Simulation summary

Formula & Space group & Functional & Remark & Result \\
\hline
orthorhombic LaRh(010)/fcc Au(100) interface & - & r2SCAN+rVV10 & - & work of separation 2.63 J/m²; shortest distance across 3.05 Å; contact potential -2.25 eV \\
zirconium tantalum telluride Zr$_2$TaTe$_6$ & No. 12 & r²SCAN & - & volume 31.0 Å³/atom \\
Im-3m Cr(100) on P213 RuSi(100) & - & r2SCAN+rVV10 & - & shortest distance across 2.41 Å; interface dipole -0.908 eV \\
bcc V(110)/ferroelectric orthorhombic ZrO$_2$(210) interface, coincidence cell 2 & - & r2SCAN+rVV10 & - & shortest distance across 2.00 Å; interface dipole 1.74 eV \\
tetragonal SrMoO$_4$(101)/cubic SrF$_2$(111) junction & - & r2SCAN+rVV10 with HSE06 band edges & - & valence offset (film less substrate) 2.47 eV; conduction offset (film less substrate) -1.42 eV \\
SrGeS$_3$ & No. 14 & r2SCAN+rVV10 & - & net magnetic moment 0.00 μB/atom \\
Zn(0001)/X1 oxyorthosilicate-type La$_2$SiO$_5$(−101) & - & r2SCAN+rVV10 & this method failed a lab check: a work of adhesion's change between two substrates & work of separation 0.650 J/m²; work of adhesion (at most twice the metal's surface energy) 0.651 J/m²; contact angle 82.7 degrees \\
Re(0001)/HfO$_2$(001) (baddeleyite type) & - & r2SCAN+rVV10 & - & spacing 1.46 Å \\